DFT results

α-quartz silica, Sn–vacancy defect pair (Sn_Si–V_O), net magnetization 1 μB (q = +1), 0 μB (q = 0) by r2SCAN (remark: one charge is never the lowest (negative U); one vibration describes it poorly; from an extrapolated curve; such values missed their lab check) -> Huang–Rhys factor in charge state +1, starting from the geometry of charge state 0 30
monoclinic hafnium oxide, Ag substituting for Hf, net magnetization 0 μB (q = +1), 1 μB (q = 0) by HSE06 (remark: one charge is never the lowest (negative U); one vibration describes it poorly; from an extrapolated curve; such values missed their lab check) -> Huang–Rhys factor in charge state +1, starting from the geometry of charge state 0 54
β-Si3N4 (P63/m), Pt on Si's site, net spin 0 μB at charge -2 and 1 μB at charge -3 by r2SCAN (remark: the spin is unsure; one vibration describes it poorly; such values missed their lab check) -> Huang–Rhys factor in charge state -2, starting from the geometry of charge state -3 35, 1D effective phonon energy ħΩ, charge -2, -2/-3 CCD 27 meV, Huang–Rhys factor in charge state -3, starting from the geometry of charge state -2 28, 1D effective phonon energy ħΩ, charge -3, -2/-3 CCD 38 meV, luminescence band width at 0 K for capture of an electron by the defect with charge -2 0.43 eV, free-to-bound emission linewidth at 0 K (hole capture in charge state -3) 0.43 eV